{"compound": "Ga₇AlSb₄As₄ (110) surface", "space_group": "#111", "method": "r2SCAN+rVV10", "surface energy σ [J m⁻²]": 0.75}
{"compound": "FeSbO4", "space_group": "Cmmm", "method": "r2SCAN+U", "G-modulus [GPa]": 103, "modulus of elasticity in tension [GPa]": 265}
{"compound": "PbTiO3", "space_group": "P4122", "system": "(101) surface", "method": "r²SCAN", "surface energy σ [J m⁻²]": 0.80}
{"compound": "Mn₄B₄H", "space_group": "#25", "method": "r²SCAN", "remark": "the magnetic order is undecided", "highest magnetic moment on any atom [μ_B]": 2.30, "magnetization [T]": 1.51, "absolute value of the spin polarization at E_F [%]": 23, "min(E_non-FM) − E_FM [meV per magnetic atom]": 3}
{"compound": "AgZnGaS₃", "space_group": "#8", "method": "perturbation theory (r2SCAN)", "ion-clamped dielectric constant passed to AMSET": 6.0}
{"compound": "Tb₈P₂S₇", "space_group": "#162", "method": "r²SCAN", "average volume per atom [Å3/atom]": 22.9}
{"compound": "Sc₃ZrN₄", "space_group": "#65", "method": "r²SCAN", "incompressibility [GPa]": 226}
{"compound": "Mn2Ru(CN)6", "space_group": "P-31m", "method": "r²SCAN", "highest magnetic moment on any atom [μ_B]": 4.23, "magnetization [T]": 0.00, "min(E_non-FM) − E_FM [meV per magnetic atom]": -11}
{"compound": "Ge(SeO₃)₂", "space_group": "#147", "method": "a fit to the RPA's screening (on r2SCAN's bands)", "inverse screening length μ [Å⁻¹]": 1.38}
{"compound": "CuVF₆", "space_group": "#2", "method": "Boltzmann equation in r2SCAN", "remark": "without scattering by spins", "ratio of maximum to minimum directional lattice thermal conductivity at 300 K from the Boltzmann transport equation with the r2SCAN functional": 2.98, "smallest principal value of the lattice thermal conductivity tensor at 300 K from the Boltzmann transport equation with r²SCAN [W/m·K]": 2.04, "orientationally averaged κ_lat at 300 K from r2SCAN [W/m·K]": 4.1}
{"compound": "CaV₂O₄", "space_group": "#14", "method": "r2SCAN+U", "calculated VBM–CBM gap [eV]": 1.22, "measured": "CaV2O4 (Pnma): optical gap 0.07 eV (onset of optical conductivity, optical conductivity from reflectivity)"}
{"compound": "tetragonal thallium indium ditelluride", "method": "r2SCAN+rVV10", "G-modulus [GPa]": 16, "modulus of elasticity in tension [GPa]": 40}
{"compound": "Sc₂GaAl₅", "space_group": "#139", "method": "r²SCAN", "average volume per atom [Å3/atom]": 16.9}
{"compound": "YBeTaO₅", "space_group": "#15", "method": "r2SCANh", "remark": "without LO-TO splitting", "highest Γ-point phonon frequency [cm-1]": 946}
{"compound": "HgCd₂Pt₃Te₆Cl₆", "space_group": "#162", "method": "r2SCAN+rVV10", "calculated density [g/cc]": 6.91, "energy relative to the most stable decomposition products [meV atom⁻¹]": 29, "atomisation energy per atom [eV per atom]": 3.28}
{"compound": "La₂SbTe", "space_group": "#166", "system": "spin-orbit: if heavy", "method": "the Boltzmann equation for a metal (r2SCAN, scaled by Ziman's formula, with PBEsol's spin-orbit correction)", "r2SCAN Ziman electron-phonon resistivity at 77 K, SOC-corrected where applicable [μΩ·cm]": 4.38}
{"compound": "PON", "space_group": "P41", "method": "r2SCAN, Reuss's bound at 300 K", "B_R (300 K, r2SCAN) [GPa]": 42.2, "measured": "PON (cristobalite-type, I-42d): bulk modulus 80 GPa (298 K, rough Birch-Murnaghan fit to all P-V data, including above the 12-20 GPa transition, synchrotron X-ray diffraction compression)"}
{"compound": "Mg₂InSbTe₂", "space_group": "#156", "system": "start: HSE06", "method": "G0W0 from HSE06 with spin-orbit coupling", "calculated VBM–CBM gap [eV]": 1.47}
{"compound": "Sc₃MgZr₄VTc₁₅", "space_group": "#156", "method": "PBEsol", "calculated density [g/cc]": 8.62, "energy relative to the most stable decomposition products [meV atom⁻¹]": 35, "total DOS at the Fermi energy [per eV per atom]": 0.99}
{"compound": "KNiO₂", "space_group": "#122", "method": "r2SCAN+U", "net magnetic moment μ [μ_B/atom]": 0.00}
{"compound": "Ba₂AuP", "space_group": "#63", "method": "AMSET without the carriers' screening of phonons (r2SCAN's bands fitted to HSE06's, with spin-orbit coupling)", "AMSET hole drift mobility at T = 600 K [cm²/Vs]": 52, "(S²σ)_max for hole doping (AMSET, T = 600 K) [μW/(cm K²)]": 21.0, "Seebeck coefficient calculated with AMSET at 600 K and a hole concentration of 10¹⁹ cm⁻³ [μV K⁻¹]": 342, "peak p-type ZT at 600 K with an assumed lattice thermal conductivity": 0.74, "hole mobility μ_h at 600 K along the second-highest-mobility axis (AMSET) [cm²/Vs]": 42, "hole POP scattering rate at 600 K (undoped crystal) [per ps]": 97.9}
{"compound": "Ba₃Lu₄O₉", "space_group": "#146", "system": "temperature: 300, mass of: Ba, mass: 35.0", "method": "Boltzmann equation in PET-MAD, on a structure that the potential relaxed and DFT didn't, with Ba's mass set to 35", "direction-averaged lattice thermal conductivity κ_lat at 300 K from the phonon BTE with a machine learning potential and one element's atomic mass altered [W/m·K]": 1.68, "average isotopically pure lattice thermal conductivity at 300 K (BTE, machine-learning potential, atomic mass of one element changed) [W/m·K]": 1.68, "phonon ⟨Γ/ω⟩ at 300 K (MLIP, BTE, modified mass for one element) [%]": 5.41, "relative coherence contribution to the lattice thermal conductivity at 300 K (BTE, machine-learned potential, mass of one element modified) [%]": 36.19, "four-phonon scattering fraction for heat-carrying phonons at 300 K (BTE, MLIP, one element's mass changed) [%]": 11.0, "κ-weighted median phonon MFP at 300 K with mass substitution on one element (Boltzmann transport, ML force field) [nm]": 5.8}
{"compound": "Cs₃LiSi₄As₄Te₄", "space_group": "#160", "method": "r²SCAN", "net magnetic moment μ [μ_B/atom]": 0.00}
{"compound": "B1 lead(II) telluride (110) surface", "method": "r2SCAN+rVV10", "surface energy σ [J m⁻²]": 0.44}